palladium gold thallium selenide (Pd$_{4}$AuTl$_{3}$Se$_{2}$) in No. 139
functional: r2SCAN meta-GGA
ρ(300 K): 123.4 micro-ohm cm

Ti-Re compound Ti$_{2}$Re in No. 164
functional: r2SCAN, from the Fermi surface
mean intraband plasma frequency: 4.40 eV

tin dichloride difluoride (SnCl$_{2}$F$_{2}$) in No. 64
functional: rev-vdW-DF2
calculated band gap: 2.21 eV

dilead molybdate (Pb$_{2}$MoO$_{5}$) in No. 9
functional: r2SCAN meta-GGA
ρ$_{calc}$: 8.05 g/cm3
cohesive energy E$_{c}$: 4.93 eV per atom
experiment: Pb2MoO5 (C2/m): density = 7.1 g/cm³ (single crystal)